First-principles data

[HSE06] rutile stannic oxide, diffusion of interstitial P, +3 charge state (remark: At the lowest form or the saddle a carrier is only weakly bound, and spreads over much of the supercell; this method missed its lab check): migration barrier along [0 0 1] = 1.85 eV
[r2SCAN+rVV10] triclinic C14H14CoN2O8 [No. 2]: calculated energy band gap = 0.93 eV
[r2SCAN] orthorhombic Sn2Zr [No. 70], (001)-oriented surface, top layer Sn2Zr, then Sn2Zr: surface relaxation Δz of the outer Zr atoms (relative to the slab center, outward positive) = -0.09 Å, surface relaxation Δz of the outer Sn atoms (relative to the slab center, outward positive) = 0.16 Å
[HSE06] trirutile zinc antimonate, W_Sb (remark: further charges may be stable): E(+1/0) - E_VBM = 2.73 eV, E_CBM - E(+1/0) = 0.04 eV
[r2SCAN with HSE06 band edges] Si2(CN2)N2 [Aea2], interstitial W, in equilibrium with the phases into which the crystal would decompose (remark: further charges may be stable): defect formation energy at the valence band maximum (q = -2) = 14.08 eV, defect formation energy at the valence band maximum (q = -3) = 19.06 eV
[r2SCAN+U+rVV10] MnFe2I6Br2 [P-3]: energy per unit area required to peel a layer from the bulk = 11.1 meV Å⁻², exfoliation energy E_exf = 45 meV per atom, ionisation energy of the monolayer = 7.05 eV
[r2SCAN with HSE06 band edges] LiNbO3-type zinc metatitanate: p-type pinning level above the valence band edge = 2.05 eV, depth of the n-type pinning level below EC = 0.91 eV
[r2SCAN] tetragonal Al8Fe4Er [No. 139], (101)-oriented surface, top layer ErFe2Al2, then Al: E_vac − EF = 3.96 eV
[r2SCAN] orthorhombic ScGe2 (scandium digermanide) [No. 63], Ge–Sc antisite pair, charge: 0: formation energy of a pair of neighbouring anti-site defects = 2.65 eV
[r2SCAN with HSE06 band edges] benitoite-type SnBaSi3O9, v_Si, growth conditions most conducive to defect formation: defect formation energy at the valence band maximum (q = +2) = 3.05 eV, defect formation energy at the valence band maximum (q = +1) = 4.60 eV, defect formation energy at the valence band maximum (q = 0) = 6.26 eV, defect formation energy at the valence band maximum (q = -1) = 8.79 eV, defect formation energy at the valence band maximum (q = -2) = 11.88 eV, defect formation energy at the valence band maximum (q = -3) = 16.34 eV
[r2SCAN] La7Pt3 [P63mc], (10-11) surface, ending in La (out of 3 La) over La3Pt2 and, on the other side, ending in Pt over 2 La (out of 3 La) and 2 La: average surface energy = 0.91 J/m^2, isotropic part of the mean tensile surface stress = 0.7 N/m
[r2SCAN] zinc-blende indium(III) phosphide, C_P–Mg_In center (remark: the host may rearrange around C_P–Mg_In(+2)): E(+2/-1) - E_VBM = -0.25 eV